Calculated properties

1. GePt$_{2}$Y (space group Pnma, #62), (001) slab, 8.3 Å thin film: r2SCAN+SOC (remark: doubtful) density of states within about 0.2 eV of the Fermi level 0.368 states/eV per atom
2. HfInPd$_{2}$, (110)-cut slab, roughly 10 Å in thickness, outermost In sites occupied by Al: r²SCAN density of states within about 0.2 eV of the Fermi level 0.522 states/eV per atom